r2SCAN+rVV10 predicts that C24H20N6O2 in P-1 has an electrons per atom (filled shells, C 2p) of 2.6, a band centre from the valence band top (filled shells, C 2p) of -5.56 eV, an electrons per atom (filled shells, H 1s) of 0.6, a band centre from the valence band top (filled shells, H 1s) of -6.55 eV, an electrons per atom (filled shells, O 2p) of 4.7 and a band centre from the valence band top (filled shells, O 2p) of -4.84 eV.
HSE gives Y3InTe6 in Cmc21 a theoretical band gap of 1.36 eV.
r2SCAN+rVV10 gives C4N4S3 in Pbcn a mean Bader charge (C) of 0.43 e, a mean Bader charge (N) of -1.41 e and a mean Bader charge (S) of 1.31 e.
r2SCAN+U predicts that CuNiFe4O8 in C2/m has an energy above hull of 15 meV/atom and a density of 5.36 g/cm³. In the lab, Cu0.5Ni0.5Fe2O4 (alloy, spinel, Fd-3m) shows a density of 5.36 g/cm³ (ceramic, 298 K, X-ray density, X-ray diffraction).